Calculated properties

Meep, on r2SCAN with the gap of HSE06 predicts that Zr5Ta2Nb5O5N15 (space group Cm) has an ER of the wire-grid polarizer (WGP) at 248 nm of 61.6 dB and an optical transmission through the wire-grid polarizer (WGP) at 248 nm of 41 %.
Meep, on r2SCAN predicts that tantalum palladium selenide (Ta<sub>3</sub>Pd<sub>2</sub>Se) (space group P4/nmm) has an ER of the wire-grid polarizer (WGP) at 248 nm of 33.7 dB and an optical transmission through the wire-grid polarizer (WGP) at 248 nm of 46 %.
Meep, on r2SCAN with the gap of HSE06 predicts that Li2Ba4SrGa2P4H2S2 (space group Imm2) has an ER of the wire-grid polarizer (WGP) at 248 nm of 46.2 dB and an optical transmission through the wire-grid polarizer (WGP) at 248 nm of 41 %.
Meep, on r2SCAN+D4 with the gap of HSE06 gives titanium disulfide (TiS<sub>2</sub>) (space group R-3m) an ER of the wire-grid polarizer (WGP) at 248 nm of 39.1 dB and an optical transmission through the wire-grid polarizer (WGP) at 248 nm of 42 %.
Meep, on r2SCAN+D4 with the gap of HSE06 predicts that Ag<sub>2</sub>MgIn<sub>4</sub>Te<sub>4</sub>Se<sub>4</sub> (space group P-42m) (gap: HSE06, wavelength: 248, period: 100, width: 30, height: 150) has an ER of the wire-grid polarizer (WGP) at 248 nm of 46.6 dB and an optical transmission through the wire-grid polarizer (WGP) at 248 nm of 40 %.
Meep, on r2SCAN+U with the gap of HSE06 predicts that 2H delafossite CuCoO<sub>2</sub> has an ER of the wire-grid polarizer (WGP) at 248 nm of 48.4 dB and an optical transmission through the wire-grid polarizer (WGP) at 248 nm of 39 %.
Meep, on r2SCAN with the gap of HSE06 gives MgHg2Te3 (space group Imm2) an ER of the wire-grid polarizer (WGP) at 248 nm of 23.4 dB and an optical transmission through the wire-grid polarizer (WGP) at 248 nm of 50 %.
Meep, on r2SCAN with the gap of HSE06 predicts that indium titanium niobium oxide (InTiNbO<sub>6</sub>) (space group P4<sub>2</sub>nm) has an ER of the wire-grid polarizer (WGP) at 248 nm of 25.5 dB and an optical transmission through the wire-grid polarizer (WGP) at 248 nm of 42 %.
Meep, on r2SCAN with the gap of HSE06 gives strontium calcium magnesium telluride (SrCa<sub>2</sub>MgTe<sub>4</sub>) (space group R-3m) an ER of the wire-grid polarizer (WGP) at 248 nm of 42.3 dB and an optical transmission through the wire-grid polarizer (WGP) at 248 nm of 41 %.
Meep, on r2SCAN with the gap of HSE06 gives RbTaN2 (space group I-42d) an ER of the wire-grid polarizer (WGP) at 248 nm of 23.8 dB and an optical transmission through the wire-grid polarizer (WGP) at 248 nm of 44 %.
Meep, on r2SCAN with the gap of HSE06 gives palladium thorium sulfide (Pd<sub>2</sub>ThS<sub>4</sub>) (space group I4<sub>1</sub>/a) an ER of the wire-grid polarizer (WGP) at 248 nm of 37.9 dB and an optical transmission through the wire-grid polarizer (WGP) at 248 nm of 43 %.
Meep, on r2SCAN with the gap of HSE06 predicts that Li<sub>14</sub>Mg<sub>4</sub>Cd<sub>2</sub>ZnSi<sub>7</sub>Te<sub>28</sub> (space group I-4) has an ER of the wire-grid polarizer (WGP) at 248 nm of 62.0 dB and an optical transmission through the wire-grid polarizer (WGP) at 248 nm of 41 %.